KSn2Cl5 [Fmmm], neutral Cl vacancy (1-fold site), 32-atom cell, from the pure elements
functional: PBE
formation energy: 2.70 eV